Within r²SCAN and HSE06, Cu₃Nb₂O₈ (space group No. 2) is found to have a highest polar longitudinal optical phonon frequency of 865 cm-1.

Within DFT-r2SCAN, Ho3SbO3 (space group C2/m) is found to have a highest polar longitudinal optical phonon frequency of 590 cm-1.

orthorhombic SiSe₂ (space group No. 72) was studied in r²SCAN and r²SCAN+rVV10, where its highest polar longitudinal optical phonon frequency equals 475 cm-1.

KFeH4P4O14 (space group P-1) was studied in r²SCAN+U+rVV10 and HSE06, where its highest polar longitudinal optical phonon frequency equals 3017 cm-1.

Within r²SCAN and r²SCAN+rVV10, Ag2Ga2Te3Se (space group C2) is found to have a highest polar longitudinal optical phonon frequency of 242 cm-1.

Cs₂EuNb₆Br₁₈ (space group No. 148) was studied in PBEsol+U, where its highest polar longitudinal optical phonon frequency equals 267 cm-1.

TlNdSe₂ (space group No. 166) was studied in r²SCAN and r²SCAN+rVV10, where its highest polar longitudinal optical phonon frequency equals 195 cm-1.

perovskite TlCrO₃ was studied in r²SCAN+U and HSE06, where its highest polar longitudinal optical phonon frequency equals 662 cm-1.

AgAlSnTe4 (space group I-4) was studied in r²SCAN and r²SCAN+rVV10, where its highest polar longitudinal optical phonon frequency equals 324 cm-1.

K2MnF6 (space group Fm-3m) was studied in r²SCAN+U and HSE06, where its highest polar longitudinal optical phonon frequency equals 691 cm-1.

Within DFT-r2SCAN, HfZrO4 (space group I41md) is found to have a highest polar longitudinal optical phonon frequency of 735 cm-1.

Within r²SCAN and r²SCAN+rVV10, AgC₂N₃ (space group No. 152) is found to have a highest polar longitudinal optical phonon frequency of 2388 cm-1.

Bi(SO₃)F (space group No. 11) was studied in DFT-r2SCAN, where its highest polar longitudinal optical phonon frequency equals 1040 cm-1.

Within DFT-r2SCAN, Mg2NF (space group I41/amd) is found to have a highest polar longitudinal optical phonon frequency of 699 cm-1.

Within DFT-r2SCAN, AgCNH₂S₂ (space group No. 122) is found to have a highest polar longitudinal optical phonon frequency of 3457 cm-1.

Ca4Al6CrO16 (space group I-4) was studied in DFT-r2SCAN, where its highest polar longitudinal optical phonon frequency equals 986 cm-1.